Simulation summary

Calculations on Sr16PbY7Bi8O48 (P-1) with r²SCANh yield a theoretical band-gap energy of 0.47 eV.
With hybrid DFT (HSE06), we obtain for Ra8HfTi7O24 (I4mm) a theoretical band-gap energy of 3.31 eV.